First-principles data

compound, space group, case, method, remark, result
rhombohedral ordered MnClBr0.5I0.5, "R3m, #160", "ε_[0001] = +0.5%, uniaxial", r2SCAN+rVV10, -, hole conductivity effective mass (directional harmonic mean) 0.643 m_0; largest single-site spin moment (m_max) 4.536 Bohr magnetons; E(ε) − E(0) 0.020 meV/atom; uniaxial normal stress (compression negative) 0.112 GPa
Tb2O3, P-3m1, "+2% biaxial strain in the (0001) plane, other dimensions held", DFT-r2SCAN, -, largest single-site spin moment (m_max) 5.837 Bohr magnetons; E(ε) − E(0) 12.01 meV/atom; direction-averaged in-plane stress σ_ip (positive for tension) 7.065 GPa
orthorhombic Pb3ZrTiRuO9, "Amm2, #38", -, MACE-MPA-0 (machine-learned potential), -, min. optical phonon freq. at Γ (imag. as negative) -83.04 1/cm
trigonal RbLiGeF6, "P312, #149", (11-20)-plane biaxial strain: +3%, PBEsol+D3, -, computed bandgap energy 5.82 eV
ZrIrGa5, P4/mmm, "+2% biaxial strain in the (001) plane, other dimensions held", DFT-PBEsol, -, DOS within ~0.2 eV of E_F 0.408 states/eV per atom; direction-averaged in-plane stress σ_ip (positive for tension) 4.781 GPa
monoclinic C5F2BrI2N, "P2_1/c, #14", with the lattice vectors of C5H2BrI2N, HSE06+D3(BJ), -, computed bandgap energy 3.54 eV
hexagonal CaIrO3, "P6_322, #182", (0001)-plane biaxial strain: +1.5%, OFR2, doubtful, E(ε) − E(0) 3.541 meV/atom
orthorhombic SrSnO3, "Imma, #74", "ε_[010] = +1.2%, uniaxial", GLLB-SC, doubtful, hole conductivity effective mass (directional harmonic mean) 1.890 m_0
trigonal Ti4W5, "P-3m1, #164", -, EAM (force field), -, bulk modulus B_0 222 GPa
orthorhombic C5H3Br2N, "Fmm2, #42", -, r2SCAN+D3(BJ), doubtful, average electron effective mass 2.40 m_0
trigonal Zr3S2Se2Te2, "P-3m1, #164", (0001)-plane biaxial strain: -2%, r2SCAN+D3(BJ), -, perpendicular strain ε_⊥ along the (0001) normal 1.035 %
cubic Cu6SiO8, "Fm-3m, #225", under 6 GPa pressure, DFT-r2SCAN, -, atomic volume 11.5 A^3/atom